Simulation summary

crystal & symmetry & system & functional & remark & result \\
\hline
Mo2N & I41/amd & randomly placed N vacancies, 3.1 per 100 lattice sites, or 9% of the N sites & r2SCAN on PBEsol geometries & the perfect host distorts too; even the perfect host changes shape in PBEsol, so it may not keep this structure & rough share of the projected density of states at the Fermi level (on Mo) 96 %; rough share of the projected density of states at the Fermi level (on N) 4 % \\
IrSi & No. 62 & randomly placed interstitial O atoms, 12.0 for every 100 atomic sites of the perfect crystal & r2SCAN on PBEsol geometries & a cell changed shape, which a film might not allow & rough share of the projected density of states at the Fermi level (on Si) 10 %; rough share of the projected density of states at the Fermi level (on Ir) 83 %; rough share of the projected density of states at the Fermi level (on O) 7 % \\
W2N & No. 141 & randomly placed O atoms on N sites, concentration 9% on the nitrogen sublattice, 3.1 per 100 sites overall & r2SCAN on PBEsol geometries & - & rough share of the projected density of states at the Fermi level (on W) 94 %; rough share of the projected density of states at the Fermi level (on N) 6 %; rough share of the projected density of states at the Fermi level (on O) 1 % \\
ScSi & No. 63 & randomly placed Si vacancies, concentration 12% on the silicon sublattice, 6.2 per 100 sites overall & r2SCAN on PBEsol geometries & run without spin, though such a defect may be magnetic & rough share of the projected density of states at the Fermi level (on Sc) 90 %; rough share of the projected density of states at the Fermi level (on Si) 10 % \\
Ni2Al3 & No. 164 & antisite disorder, LRO parameter 0.00, ordered = 1, random = 0 & r2SCAN on PBEsol geometries & the lattice partly rebuilt itself on relaxing; a cell changed shape, which a film might not allow & rough share of the projected density of states at the Fermi level (on Al) 16 %; rough share of the projected density of states at the Fermi level (on Ni) 84 % \\
Al3Zr & No. 139 & randomly placed Al atoms on Zr sites, D0₂₃-type, 5.8 in every 100 lattice sites, corresponding to 23% of the zirconium sites & r2SCAN on PBEsol geometries & - & rough share of the projected density of states at the Fermi level (on Zr) 62 %; rough share of the projected density of states at the Fermi level (on Al) 38 % \\
Ir & No. 225 & randomly placed Al atoms on Ir sites, 2.9 for every 100 atomic sites of the perfect crystal & r2SCAN on PBEsol geometries & - & rough share of the projected density of states at the Fermi level (on Ir) 100 %; rough share of the projected density of states at the Fermi level (on Al) 0.0 % \\
TaSi2 & No. 180 & randomly placed Si vacancies, concentration 18% on the silicon sublattice, 12.2 per 100 sites overall & r2SCAN on PBEsol geometries & - & rough share of the projected density of states at the Fermi level (on Ta) 85 %; rough share of the projected density of states at the Fermi level (on Si) 15 % \\
CoSi2 & Fm-3m & randomly placed interstitial O atoms, 5.8 per 100 lattice sites & r2SCAN on PBEsol geometries & not fully relaxed & rough share of the projected density of states at the Fermi level (on Co) 77 %; rough share of the projected density of states at the Fermi level (on Si) 21 %; rough share of the projected density of states at the Fermi level (on O) 2 % \\
NbSi2 & P6222 & randomly placed Si vacancies, 5.8 per 100 lattice sites, or 9% of the Si sites & r2SCAN on PBEsol geometries & - & rough share of the projected density of states at the Fermi level (on Nb) 85 %; rough share of the projected density of states at the Fermi level (on Si) 15 % \\
NiSi & No. 62 & randomly placed C atoms on Si sites, concentration 24% on the silicon sublattice, 12.0 per 100 sites overall & r2SCAN on PBEsol geometries & many defects may have changed form on relaxing; not fully relaxed & rough share of the projected density of states at the Fermi level (on Ni) 80 %; rough share of the projected density of states at the Fermi level (on Si) 13 %; rough share of the projected density of states at the Fermi level (on C) 7 % \\
Ru2Al3 & I4/mmm & randomly placed Al atoms on Ru sites, 12.0 per 100 lattice sites, or 30% of the Ru sites & r2SCAN on PBEsol geometries & - & rough share of the projected density of states at the Fermi level (on Al) 18 %; rough share of the projected density of states at the Fermi level (on Ru) 82 % \\
CuAl & No. 12 & randomly placed Cu atoms on Al sites, concentration 12% on the aluminum sublattice, 6.0 per 100 sites overall & r2SCAN on PBEsol geometries & - & rough share of the projected density of states at the Fermi level (on Al) 21 %; rough share of the projected density of states at the Fermi level (on Cu) 79 % \\
Al2Y & No. 227 & randomly placed Y atoms on Al sites, concentration 9% on the aluminum sublattice, 5.9 per 100 sites overall & r2SCAN on PBEsol geometries & - & rough share of the projected density of states at the Fermi level (on Y) 89 %; rough share of the projected density of states at the Fermi level (on Al) 11 % \\
Os2Al3 & No. 139 & randomly placed Os atoms on Al sites, 6.0 per 100 lattice sites, i.e. 10% of the Al sublattice, ferromagnetic initialization & GGA-PBEsol & - & rough share of the projected density of states at the Fermi level (on Al) 3 %; rough share of the projected density of states at the Fermi level (on Os) 97 % \\
structurally amorphous WSi2 & - & formed by rapid cooling of the melt & r2SCAN on PBEsol geometries & not fully relaxed; a learned potential made the glass & rough share of the projected density of states at the Fermi level (on W) 82 %; rough share of the projected density of states at the Fermi level (on Si) 18 % \\
structurally amorphous Al3Lu & - & formed by rapid cooling of the melt & r2SCAN on PBEsol geometries & a learned potential made the glass & rough share of the projected density of states at the Fermi level (on Al) 32 %; rough share of the projected density of states at the Fermi level (on Lu) 68 % \\
WC & No. 187 & randomly placed S atoms on C sites, concentration 24% on the carbon sublattice, 11.8 per 100 sites overall & r2SCAN on PBEsol geometries & - & rough share of the projected density of states at the Fermi level (on W) 96 %; rough share of the projected density of states at the Fermi level (on C) 3 %; rough share of the projected density of states at the Fermi level (on S) 1 % \\
Mo3Si & No. 223 & randomly placed Mo vacancies, concentration 8% on the molybdenum sublattice, 6.2 per 100 sites overall & r2SCAN on PBEsol geometries & - & rough share of the projected density of states at the Fermi level (on Si) 3 %; rough share of the projected density of states at the Fermi level (on Mo) 97 % \\
RhAl & No. 221 & randomly placed interstitial O atoms, 11.8 for every 100 atomic sites of the perfect crystal & r2SCAN on PBEsol geometries & not fully relaxed & rough share of the projected density of states at the Fermi level (on Rh) 92 %; rough share of the projected density of states at the Fermi level (on Al) 3 %; rough share of the projected density of states at the Fermi level (on O) 5 % \\
Hf2Si & No. 140 & randomly placed Hf atoms on Si sites, concentration 19% on the silicon sublattice, 6.2 per 100 sites overall & r2SCAN on PBEsol geometries & - & rough share of the projected density of states at the Fermi level (on Hf) 98 %; rough share of the projected density of states at the Fermi level (on Si) 2 % \\
IrAl & No. 221 & randomly placed Ir vacancies, concentration 24% on the iridium sublattice, 11.8 per 100 sites overall & r2SCAN on PBEsol geometries & - & rough share of the projected density of states at the Fermi level (on Ir) 89 %; rough share of the projected density of states at the Fermi level (on Al) 11 % \\
Mo3Al & Pm-3n & randomly placed Al atoms on Mo sites, 12.0 per 100 lattice sites, or 16% of the Mo sites & r2SCAN on PBEsol geometries & - & rough share of the projected density of states at the Fermi level (on Al) 2 %; rough share of the projected density of states at the Fermi level (on Mo) 98 % \\
structurally amorphous Cu80Al20 & - & formed by rapid cooling of the melt & r2SCAN on PBEsol geometries & one sample is partly crystalline; a learned potential made the glass & rough share of the projected density of states at the Fermi level (on Cu) 92 %; rough share of the projected density of states at the Fermi level (on Al) 8 % \\
Ta & No. 229 & randomly placed P atoms on Ta sites, 6.0 for every 100 atomic sites of the perfect crystal & r2SCAN on PBEsol geometries & - & rough share of the projected density of states at the Fermi level (on Ta) 100 %; rough share of the projected density of states at the Fermi level (on P) 0.0 % \\
amorphous Mo65O35 & - & melt-quenched & r2SCAN on PBEsol geometries & a learned potential made the glass & rough share of the projected density of states at the Fermi level (on Mo) 94 %; rough share of the projected density of states at the Fermi level (on O) 6 % \\
TaN & No. 187 & randomly placed N vacancies, concentration 12% on the nitrogen sublattice, 5.9 per 100 sites overall & r2SCAN on PBEsol geometries & - & rough share of the projected density of states at the Fermi level (on Ta) 93 %; rough share of the projected density of states at the Fermi level (on N) 7 % \\
Cu & Fm-3m & randomly placed interstitial N atoms, 2.9 per 100 lattice sites & r2SCAN on PBEsol geometries & - & rough share of the projected density of states at the Fermi level (on Cu) 97 %; rough share of the projected density of states at the Fermi level (on N) 3 % \\
TiSi2 & No. 70 & randomly placed Ti atoms on Si sites, concentration 4% on the silicon sublattice, 2.9 per 100 sites overall & r2SCAN on PBEsol geometries & - & rough share of the projected density of states at the Fermi level (on Ti) 86 %; rough share of the projected density of states at the Fermi level (on Si) 14 % \\
TaC & No. 225 & randomly placed W atoms on Ta sites, concentration 6% on the tantalum sublattice, 2.9 per 100 sites overall & r2SCAN on PBEsol geometries & - & rough share of the projected density of states at the Fermi level (on Ta) 77 %; rough share of the projected density of states at the Fermi level (on C) 15 %; rough share of the projected density of states at the Fermi level (on W) 8 % \\
TiAl & P4/mmm & randomly placed interstitial O atoms, 11.8 per 100 lattice sites & r2SCAN on PBEsol geometries & - & rough share of the projected density of states at the Fermi level (on Ti) 96 %; rough share of the projected density of states at the Fermi level (on Al) 2 %; rough share of the projected density of states at the Fermi level (on O) 2 % \\
HfSi2 & Cmcm & randomly placed Si atoms on Hf sites, 5.9 per 100 lattice sites, or 18% of the Hf sites & r2SCAN on PBEsol geometries & many defects may have changed form on relaxing & rough share of the projected density of states at the Fermi level (on Hf) 55 %; rough share of the projected density of states at the Fermi level (on Si) 45 % \\